Computed values

VNbAs$_2$Cl$_2$ [P2/m] by HSE => calculated VBM–CBM gap 0.00 eV
CaS [Fm-3m], on the lattice of SrS by LDA => calculated VBM–CBM gap 2.42 eV; vs lab value: unstrained CaS (Fm-3m): band gap 4.41 eV
BiSbNb$_2$Cl$_{16}$ [C2], ε_[010] = +3%, uniaxial by HSE06@PBE => calculated VBM–CBM gap 2.74 eV
monoclinic Cd4SSeTe2 [Pm], -0.5% uniaxial strain along [010] by HSE => calculated VBM–CBM gap 0.68 eV
MgZnSSe [P3m1] by GGA-PBEsol => calculated VBM–CBM gap 1.92 eV
tetragonal perovskite BaTiO$_3$ by HSE => calculated VBM–CBM gap 3.28 eV; vs lab value: band gap 3.2 eV (tetragonal)
Ga$_3$AlN$_2$P$_2$ [Cmm2], +3.6% equibiaxial strain in (001), other strain components zero by GGA-PBE => calculated VBM–CBM gap 0.00 eV
wurtzite BP [P63mc] by WC => calculated VBM–CBM gap 1.01 eV; vs lab value: BP (F-43m): band gap 2.0 eV (298 K)
PbTiO$_3$ [Pm$\bar{3}$m], at the lattice parameters of PbZrO$_3$ by RPBE => calculated VBM–CBM gap 1.55 eV
SiO$_2$ [P6$_2$22] by HSE06@PBE => calculated VBM–CBM gap 7.46 eV; vs lab value: SiO2 (quartz, P3121): band gap 9.0 eV (approximate)
B2NP [Cmm2], at 2 GPa by PBE+D3(BJ) => calculated VBM–CBM gap 0.15 eV
GeSi$_2$N$_4$ [Imma], +1.6% equibiaxial strain in (001), other strain components zero by HSE06@PBE => calculated VBM–CBM gap 2.90 eV